[GGA-PBE] alpha-Si3N4, +2.4% [0001] uniaxial strain (remark: doubtful): strain-induced change in total energy = 7.051 meV atom⁻¹
[PET-OMAD-S (machine-learned potential)] Y2Sc5N7 [R-3m], -0.75% biaxial strain in the (0001) plane: strain-induced change in total energy = 1.893 meV atom⁻¹, mean in-plane normal stress in the tension-positive convention = -3.414 GPa
[GGA-PBE] Sc4AlN5 [R-3m], +3.6% shear, axes [11-20] and [1-100]: strain-induced change in total energy = 6.576 meV atom⁻¹, τ = 5.354 GPa
[CHGNet 0.3.0 (machine-learned potential)] In2GaAlAs4 [Pmm2], +3.6% shear, axes [100] and [001]: strain-induced change in total energy = 0.801 meV atom⁻¹, τ = 0.314 GPa
[GGA-PBEsol] Cd2InAl3O8 [Cm], +3% biaxial strain in the (001) plane: strain-induced change in total energy = 14.32 meV atom⁻¹, mean in-plane normal stress in the tension-positive convention = 6.796 GPa
[vdW-DF] Cu2InGaSe4 [I-4], under uniaxial strain of +4.5% in the [001] direction, other dimensions fixed: strain-induced change in total energy = 10.27 meV atom⁻¹, uniaxial stress (tension positive) = 2.579 GPa
[AIREBO (force field)] diamond (C), biaxially strained by -1.5% in the (111) plane: strain-induced change in total energy = 11.71 meV atom⁻¹, mean in-plane normal stress in the tension-positive convention = -23.16 GPa
[MEAM (force field)] Fe13Mn3 [P4/mmm], biaxially strained by +0.75% in the (001) plane: strain-induced change in total energy = 0.882 meV atom⁻¹, mean in-plane normal stress in the tension-positive convention = 1.592 GPa
[PET-OMat-S (machine-learned potential)] Sc8InGaAl2N12 [P-1], biaxially strained by -1.5% in the (001) plane: strain-induced change in total energy = 7.441 meV atom⁻¹, mean in-plane normal stress in the tension-positive convention = -7.364 GPa
[GGA-PBE] Na2SrSnO4 [P-6m2], +1.6% [0001] uniaxial strain: strain-induced change in total energy = 1.320 meV atom⁻¹, uniaxial stress (tension positive) = 1.709 GPa
[SevenNet-0+D3(BJ) (machine-learned potential)] GeSi2N4 [Pm], +1.6% uniaxial strain along [001]: strain-induced change in total energy = 2.193 meV atom⁻¹, uniaxial stress (tension positive) = 4.007 GPa
[rev-vdW-DF2] ScGe2SbTe5 [P3m1], +1.6% uniaxial strain along [1-100], other dimensions held: strain-induced change in total energy = 1.711 meV atom⁻¹, uniaxial stress (tension positive) = 1.224 GPa